Calculated properties

In6Se7 in #11, nitrogen atom occupying a selenium lattice site, 2e (0.16, 0.25, 0.49), under optimal growth conditions for forming this defect by r2SCAN+rVV10 with HSE06 band edges -> midgap formation energy 2.61 eV
zincblende Ge0.5Si0.5, iron atom occupying a silicon lattice site, at the allowed chemical potentials that minimize its formation energy by r2SCAN with HSE06 band edges (remark: further charges may be stable) -> charge-state 0 formation energy (EF at the VB maximum) 2.81 eV, charge-state -1 formation energy (EF at the VB maximum) 3.49 eV, charge-state -2 formation energy (EF at the VB maximum) 4.63 eV
magnesium telluride (MgTe) in #136, (110)-oriented surface, outermost layer half a plane of Mg2Te2, subsurface Mg by r2SCAN+rVV10 -> surface energy per unit area 0.45 J m-2
neodymium tritelluride (NdTe3) in #63 by r2SCAN+rVV10 (remark: 4f levels left out) -> E_exf per unit area 22.8 meV/Å², E_exf per atom 54 meV atom⁻¹, monolayer density of states at the Fermi level 0.20 per eV per atom, single-layer work function Φ 5.07 eV, single-layer thickness (outermost atoms, center to center) 9.39 Å
zincblende gallium phosphide, oxygen atom occupying a phosphorus lattice site complexed with interstitial hydrogen by r²SCAN -> (2+/0) thermodynamic transition level above the valence band edge 0.25 eV
Zr2Pt2GaBi in I-42d, Zr vacancy by r2SCAN with HSE06 band edges -> (2-/3-) thermodynamic transition level above the valence band edge 0.48 eV, (2-/3-) thermodynamic transition level below the conduction band edge 0.77 eV, (3-/4-) thermodynamic transition level above the valence band edge 0.86 eV, (3-/4-) thermodynamic transition level below the conduction band edge 0.39 eV
MgCdGe2P4 in #82, (001)-oriented surface, outermost layer half a plane of P, subsurface CdGe, from the bulk band edges by r²SCAN -> electron affinity χ 3.90 eV
Sr3TeS2 in #71, missing strontium atom, site multiplicity 4, Wyckoff letter i, coordinates 0, 0, 0.32 by r2SCAN+rVV10 with HSE06 band edges (remark: further charges may be stable) -> full width at half maximum of the emission band at 300 K for electron capture at charge -1 0.42 eV
Ba2SiTe2S2 in P21/m, (10-1) surface, ending in Ba over Te by r2SCAN+rVV10 -> isotropic surface stress f (tensile positive) 0.2 N/m
Zn2MoO4(TeO3) in #4, (101)-oriented surface, outermost layer Zn, subsurface O, from the bulk band edges by r²SCAN -> electron affinity χ 3.51 eV
AlIrO4 in #65, (110)-oriented surface, outermost layer O, subsurface Al by r²SCAN -> work function 8.17 eV
Ba4Si2Te5Se3 in #1, (011)-oriented surface, outermost layer Ba, subsurface Te, from the bulk band edges by HSE06 -> electron affinity χ 2.17 eV
Ba2SrWO6 in R-3, F on O's site by r2SCAN with HSE06 band edges (remark: further charges may be stable) -> number of unpaired electrons (q = +1) 0.00, number of unpaired electrons (q = 0) 1
palladosilicide (palladium silicide), dilute-limit Te incorporation by r²SCAN (remark: it replaces Si) -> enthalpy of solution at saturation 0.47 eV, solute relaxation volume 12.8 Å³ per solute atom
Bi6WO12 in #148, interstitial oxygen by r2SCAN+rVV10 with HSE06 band edges -> number of unpaired electrons (q = +2) 0.00, number of unpaired electrons (q = 0) 0.00, number of unpaired electrons (q = -1) 1, number of unpaired electrons (q = -2) 0.00
HfSnS3 in #62, interstitial hydrogen by r2SCAN+rVV10 with HSE06 band edges -> (+/-) thermodynamic transition level above the valence band edge 1.27 eV, (+/-) thermodynamic transition level below the conduction band edge 0.40 eV
Ag2In2SeS3 in #5, antisite indium on the silver sublattice by r2SCAN+rVV10 with HSE06 band edges (remark: further charges may be stable) -> (2+/0) thermodynamic transition level above the valence band edge 1.24 eV, (2+/0) thermodynamic transition level below the conduction band edge 0.11 eV
CaGeO3 wollastonite in P-1, (01-1) surface, ending in O over O and O by r²SCAN -> displacement of surface oxygen atoms away from the middle of the slab 0.15 Å
RhTeAt in #12 by r2SCAN+rVV10 -> E_exf per unit area 18.5 meV/Å², E_exf per atom 85 meV atom⁻¹, single-layer ionization energy (IE) 5.04 eV
NaPr(SeO4)2 in #2, missing oxygen atom, 2i site at (0.44, 0.41, 0.18), in equilibrium with the host's decomposition products by r2SCAN with HSE06 band edges (remark: further charges may be stable) -> midgap formation energy 0.55 eV
Pr3Tl5 in Cmcm, (111) surface, ending in Pr over Pr and 2 Tl by r²SCAN -> isotropic surface stress f (tensile positive) 1.3 N/m
Na3GeTe3 in #14, (100)-oriented surface, outermost layer Na, subsurface Te by r2SCAN+rVV10 -> surface energy per unit area 0.31 J m-2
cristobalite-like germanium diselenide in #122, (101)-oriented surface, outermost layer half a plane of Se, subsurface Se and Ge by r2SCAN+rVV10 -> height of occupied surface states above the valence-band maximum (VBM) 0.16 eV, offset of the empty surface band minimum below the bulk CBM 0.11 eV, isotropic surface stress f (tensile positive) -0.3 N/m
ordered Hg0.5Cd0.5S in #33, (100)-oriented surface, outermost layer HgCdS2, subsurface HgCdS2, from the bulk band edges by r2SCAN+rVV10 -> valence band maximum below the vacuum level 6.00 eV